Calculated properties

ordered NbTe0.5S0.5Se, isolated sheet / HSE06 hybrid DFT / calculated band gap 0.00 eV
stishovite (SiO2) (space group P42/mnm), (100) surface, 10.5 Å film / BKS (force field) / surface energy 3.04 J/m² [observed: SiO2 (phase not stated): mean surface energy 0.287 J/m² (surface free energy in vacuo)]
CaF2-type platinum dialuminide, neutral platinum vacancy, supercell size: 24 atoms, chemical potential limit: Al-rich / DFT (PBEsol) (remark: doubtful) / formation energy 1.14 eV
HfPtSe2Te2 (space group P3m1), Bi substituting for Te (next to 3 Pt), 1 in 8 / r2SCAN+D3(BJ) / substitution energy 0.59 eV
H4NBr (space group P-43m), (110) surface, 14.0 Å film / PBE0@PBE / ionization potential 6.82 eV
hexagonal CuNb(11-20) surface (space group P6_3/mmc), film thickness 6.0 Å / DFT (PBE) (remark: doubtful: it includes the strain energy of another functional's geometry) / surface energy 1.86 J/m²
rhombohedral Ta3CN2 (space group R32), neutral nitrogen vacancy, relative to the pure elements, supercell of 24 atoms / r2SCAN meta-GGA / formation energy 4.05 eV
MgCdSTe (space group R3m), (11-20) surface, 8.6 Å film / DFT (PBEsol) / ionization potential 5.80 eV
tetragonal AlRu2Ta (space group P4/mmm), substitutional zinc impurity at the aluminum site, 1 out of 8 / DFT (PBE) / substitution energy 0.99 eV
thortveitite-type scandium pyrosilicate(110) surface, film thickness 10.1 Å / DFT (PBEsol) / ionization potential 7.23 eV
InCl (indium monochloride), thin film exposing the (001) face, ≈9-Å-thick layer / HSE06 hybrid DFT / calculated band gap 2.28 eV
AuCu3-type Ga3Lu(111) surface, film thickness 12.2 Å / DFT (PBE) / work function 4.07 eV